DFT results

bare TiN(100), reaction ZrCl4 → ZrCl3* + Cl* at a full inhibitor layer of butanethiol (bound by BuSH → C4H9S* + ½ H2; 5.6 per nm²), 1.78 nm² cell; r2SCAN+rVV10 (remark: other bonds change too; the inhibitors move aside, over an unknown barrier; the reference layer relaxed to a lower form); net Bader charge of the reacting Zr atom at the TS: 2.28 e; net Bader charge of the reacting Cl atom at the TS: -0.69 e
β-ZrF4(100) with one ZrF4 adunit, ligand transfer F* + SiCl4 → Cl* + SiFCl3, which hands Cl to the added Zr atom (originally bonded to 6 F), 1.54 nm² surface cell; r2SCAN+rVV10; Bader charge of the reacting Zr at the TS: 2.82 e; Bader charge of the reacting F at the TS: -0.84 e; Bader charge of the reacting Si at the TS: 3.04 e; Bader charge of the reacting Cl at the TS: -0.64 e
clean (-111) facet of m-ZrO2, ligand transfer O* + Hacnac → O-H* + acnac* (acnac = 4-iminopent-2-en-2-olate), which hands acnac to a top Zr atom (originally bonded to 6 O), 1.33 nm² surface cell; r2SCAN+rVV10; Bader charge of the reacting Zr at the TS: 2.71 e; Bader charge of the reacting H at the TS: 0.59 e; Bader charge of the reacting N at the TS: -1.31 e
α-cristobalite SiO2(101) surface with a single-silanol density of 4.9 nm⁻², reaction O-ZrCl3* + NH3 → O-ZrCl2(NH2)* + HCl (co-reactant's ligand exchange; following O-H* + ZrCl4 → O-ZrCl3* + HCl; the grafted Zr is bonded to one O and one OH of the surface), 1.63 nm² surface cell; r2SCAN+rVV10; net Bader charge of the reacting Zr atom at the saddle point: 2.54 e; net Bader charge of the reacting Cl atom at the saddle point: -0.54 e; net Bader charge of the reacting N atom at the saddle point: -1.28 e; net Bader charge of the reacting H atom at the saddle point: 0.40 e